{"compound": "Zr3Ti2Si3", "space_group": "Cmcm", "system": "+1% biaxial strain in the (100) plane", "method": "OFR2", "density of states within about 0.4 eV of the Fermi level [states/eV per atom]": 0.877}
{"compound": "As2 Bi1 Sn4", "space_group": "P1", "method": "DFT (PBEsol)", "density of states within about 0.4 eV of the Fermi level [states/eV per atom]": 0.291}
{"compound": "Ca1 Se4 Sr1", "space_group": "Cmmm", "method": "DFT (PBEsol)", "density of states within about 0.4 eV of the Fermi level [states/eV per atom]": 0.346, "energy relative to the C2/m order [meV/atom]": -3.887}
{"compound": "YBa2Ag3O6", "space_group": "P4/mmm", "system": "at 12 GPa", "method": "MS2", "density of states within about 0.4 eV of the Fermi level [states/eV per atom]": 0.101}